First-principles data

Formula & Space group & Method & Remark & Result \\
\hline
GdOsH$_8$ & I4mm, #107 & r2SCAN & - & largest atomic magnetic moment 6.92 μB; J$_s$ 0.00 T; magnitude of the spin polarization at the Fermi level 0.0 %; FM stabilisation energy against the most favourable competing order -13 meV per magnetic atom \\
CaAuZn & Pnma, #62 & r2SCAN & - & mass per unit volume 7.94 g cm⁻³; energy relative to competing phases -34 meV atom⁻¹; energy of cohesion 2.99 eV atom⁻¹; DOS at the Fermi level 0.53 per eV per atom \\
HfSeS$_2$ & P2$_1$/m, #11 & r2SCAN+rVV10 & - & ε(0) 10.3 \\
LiMgSCl & Pmn2$_1$, #31 & r2SCAN & without LO-TO splitting & highest-frequency Γ mode without LO–TO splitting 398 cm^-1 \\